Simulation summary

zinc telluride (ZnTe) (#216), -1% (001) biaxial strain; GGA-PBE (remark: doubtful); mean electronic dielectric constant ε_∞ 9.027; n_∞ (orientational average) 3.004 [experimental value: unstrained ZnTe (cubic, point group -43m, F-43m): refractive index = 3.01 (single crystal, at 616 nm); unstrained ZnTe (zincblende, F-43m): electronic permittivity = 7.3]
BaVBi2 (I4/mmm); SevenNet-l3i5 (machine-learned potential); lowest ω_opt(Γ) (< 0 if imaginary) 19.72 cm-1
Mn2SeTe (#8), +1% (010) biaxial strain; PET-OMat-S (machine-learned potential); average volume per atom 29 Å^3/atom
PbCaFeNbO6 (#216); RPBE; magnetic moment 0.5 Bohr magnetons per atom